| Formula | Space group | Theory | Remark | Result |
|---|---|---|---|---|
| (311)-oriented cubic Ti2Rh6B surface | Fm-3m, #225 | r2SCAN meta-GGA | - | surface energy γ 2.54 J m⁻² |
| CsCl-type ScRu | - | RPA on RPBE's orbitals, for r2SCAN's lowest face | - | surface energy in the random phase approximation 2.19 J m⁻² |
| (100)-oriented cubic GaAl3P4 surface | P-43m, #215 | the study of adsorption in HSE06 (starting from r2SCAN's structures) | at this coverage | adsorption energy E_ads of H at the HSE06 level 0.56 eV |
| orthorhombic Th2FeB10 | Pbam, #55 | r2SCAN meta-GGA | - | net magnetization 0.00 μ_B/atom |
| MgZrN2 | R-3m | derived from a search for surface states (r2SCAN) | - | semi-local surface gap normalised to the bulk value, Eg,surf/Eg,bulk 91 % |
| (02-21)-oriented rhombohedral YNi6Ge4 surface | R-3m, #166 | r2SCAN meta-GGA | - | work function Φ 4.15 eV |
| orthorhombic SrPdIn | Pnma, #62 | r2SCAN meta-GGA | - | average vacancy-set energy 1.20 eV |
| (0001)-oriented rhombohedral Ti8C5 surface | R-3m, #166 | r2SCAN meta-GGA | - | surface energy γ 2.59 J m⁻² |
| NiSiO3 | C2/c | r2SCAN+U | - | V/N 10.7 Å^3/atom |
| (210)-oriented tetragonal LaZn11 surface | I4_1/amd, #141 | RPBE | on (210), C next to La, O to La and Zn | dissociative chemisorption energy of CO2 with fragments on neighbouring sites at the RPBE level -0.40 eV |
| hexagonal ScZr | P-6m2, #187 | r2SCAN+rVV10 | the magnetic order is undecided | net magnetization 0.14 μ_B/atom |
| (10-11)-oriented hexagonal ErAuGe surface | P6_3mc, #186 | r2SCAN meta-GGA | - | surface energy γ 1.37 J m⁻² |